Computed values

LaCoGe (P4/nmm), -0.75% biaxial strain in the (001) plane | PBEsol | density of states within about 0.2 eV of the Fermi level: 0.565 states/eV per atom | spin polarisation near the Fermi level: 31.95 % | largest spin moment on one atom: 0.434 μB | magnetocrystalline anisotropy (positive for an easy axis): -0.023 meV/atom | magnetocrystalline anisotropy per volume (positive for an easy axis): -0.186 MJ/m³ | orbital moment of the most magnetic element: 0.019 μB
Hf6ZrTiO2 (P4/mmm) | LDA | density of states within about 0.2 eV of the Fermi level: 0.773 states/eV per atom
Ni7W (Fm-3m) | AM05 | density of states within about 0.2 eV of the Fermi level: 1.109 states/eV per atom | largest spin moment on one atom: 0.003 μB
P2ScZr (R-3m), -2.4% uniaxial strain along [0001] | PBEsol | density of states within about 0.2 eV of the Fermi level: 0.367 states/eV per atom | mean Fermi velocity: 6.296 10⁵ m/s | energy relative to the unstrained cell: 4.202 meV/atom | uniaxial stress, positive in tension: -3.081 GPa
As2Na2OSc2 (I4/mmm) | LDA | density of states within about 0.2 eV of the Fermi level: 0.123 states/eV per atom
AlB3P4 (R3m) | LDA | density of states within about 0.2 eV of the Fermi level: 0.071 states/eV per atom
NaTiS2 (P-3m1) | SCAN+rVV10 | density of states within about 0.2 eV of the Fermi level: 0.613 states/eV per atom | mean Fermi velocity: 3.106 10⁵ m/s
NpH2 (Fm-3m), +0.8% biaxial strain in the (001) plane | r2SCAN+SOC (remark: not the ground state) | density of states within about 0.2 eV of the Fermi level: 0.760 states/eV per atom | largest spin moment on one atom: 3.255 μB | largest orbital moment on one atom, in size: 1.456 μB
Co4Ga3Pb (R-3m) | r²SCAN | density of states within about 0.2 eV of the Fermi level: 0.643 states/eV per atom | shear modulus (Hill average): 44.12 GPa | Young's modulus (Hill average): 119.6 GPa | elastic constant C11: 273.7 GPa | elastic constant C12: 118.4 GPa | elastic constant C13: 101.3 GPa
AlIn2PSb2 (F222) | OFR2 | density of states within about 0.2 eV of the Fermi level: 0.410 states/eV per atom
H6Li3Ni (C2/m), on the lattice of Li3RhH6 | r²SCAN | density of states within about 0.2 eV of the Fermi level: 0.260 states/eV per atom
rutile NbO2 (P42/mnm) | PBEsol | density of states within about 0.2 eV of the Fermi level: 0.499 states/eV per atom
Pu2SOH2 (P-4m2) | PBEsol | density of states within about 0.2 eV of the Fermi level: 1.902 states/eV per atom | spin polarisation near the Fermi level: 99.69 % | largest spin moment on one atom: 4.235 μB
C2GeSi (R3m), at 2 GPa | GFN1-xTB (tight binding) | density of states within about 0.2 eV of the Fermi level: 0.303 states/eV per atom
NdIr2Cd (Pmma), on the lattice of NdCo2Cd | HSE06 | density of states within about 0.2 eV of the Fermi level: 0.434 states/eV per atom
Ir4Zn3In3 (P2/m), on the lattice of Ir4In3Pb3 | LDA | density of states within about 0.2 eV of the Fermi level: 0.522 states/eV per atom
W2Zr3N5 (P-6m2) | PBEsol | density of states within about 0.2 eV of the Fermi level: 0.254 states/eV per atom
TaPdTe4 (Cm), -1% biaxial strain in the (100) plane | LDA | density of states within about 0.2 eV of the Fermi level: 0.573 states/eV per atom
HfPt2Y (P4/mmm) | revTPSS (remark: doubtful) | density of states within about 0.2 eV of the Fermi level: 0.752 states/eV per atom
Ta5W3 (R32), +2% uniaxial strain along [0001] | HSE06 | density of states within about 0.2 eV of the Fermi level: 0.695 states/eV per atom
B20 MnSi (P213), +1% biaxial strain in the (110) plane | r²SCAN | density of states within about 0.2 eV of the Fermi level: 0.348 states/eV per atom | spin polarisation near the Fermi level: -15.05 % | largest spin moment on one atom: 2.230 μB; vs measured: unstrained MnSi (B20, P213): ordered moment = 0.4 μB (for Mn, approximate, helical ordered state)
Zr4Pt2NiPd (Pm), +1.6% biaxial strain in the (001) plane | r2SCAN+rVV10 | density of states within about 0.2 eV of the Fermi level: 0.706 states/eV per atom
USn (R-3m), +0.8% uniaxial strain along [0001] | LDA | density of states within about 0.2 eV of the Fermi level: 2.437 states/eV per atom | mean Fermi velocity: 2.334 10⁵ m/s | spin polarisation near the Fermi level: 38.23 % | largest spin moment on one atom: 1.592 μB | energy relative to the unstrained cell: 0.841 meV/atom | uniaxial stress, positive in tension: 1.524 GPa
Sc3S4 (C2/m), -2.25% biaxial strain in the (010) plane, other dimensions held | AM05 | density of states within about 0.2 eV of the Fermi level: 0.282 states/eV per atom
SnSe2 (P63/mmc) | rVV10 (remark: doubtful) | density of states within about 0.2 eV of the Fermi level: 0.316 states/eV per atom | energy relative to the I4/mcm structure: 115.6 meV/atom
CsCl-type RhIn (Pm-3m) | PBEsol+SOC | density of states within about 0.2 eV of the Fermi level: 0.625 states/eV per atom | mean Fermi velocity: 3.749 10⁵ m/s
V2CrMn (Fm-3m) | WC | density of states within about 0.2 eV of the Fermi level: 0.640 states/eV per atom | mean Fermi velocity: 4.444 10⁵ m/s
Cu2O3Sr (Cmmm), +3% uniaxial strain along [001] | r2SCAN-L | density of states within about 0.2 eV of the Fermi level: 0.322 states/eV per atom
Au5In2Bi2 (P-3m1) | WC | density of states within about 0.2 eV of the Fermi level: 0.426 states/eV per atom
BiLa3Se2 (P-3m1), +1% biaxial strain in the (0001) plane | r²SCAN | density of states within about 0.2 eV of the Fermi level: 0.493 states/eV per atom | energy relative to the unstrained cell: 1.742 meV/atom | mean in-plane stress, positive in tension: 0.886 GPa
S3SeSnW, ultrathin sheet | LDA | density of states within about 0.2 eV of the Fermi level: 0.279 states/eV per atom
AuGaNiPt (P4/nmm) | HSE06 | density of states within about 0.2 eV of the Fermi level: 0.326 states/eV per atom